Computed values

formula  case  functional  remark  shortest Ag–Ag bond length [Å]  longest Ag–Ag bond length [Å]  Ag(surface)-Ti(adsorbate) bond distance [Å]
uncovered (111) face of silver  surface Ag atom (bonded to 9 Ag, and to Ti of the adsorbate; 0.1 Å below the adsorbate-free surface's top heavy atom) beside the adsorbed product of the step TiCl4 → TiCl3* + Cl*, coverage = 0.87/nm2  r²SCAN+rVV10  the product may have lower forms  2.83  2.92  2.70